At the DFT-r2SCAN level, In substituting for Nb in RhNb (P4/mmm) (1 out of 16) shows a cell length a of 2.861 angstrom, a c of 3.832 angstrom, an average distance from the dopant site to its 12 nearest neighbors of 2.839 angstrom and an atomic volume change ΔΩ/Ω0 of 0.358 %.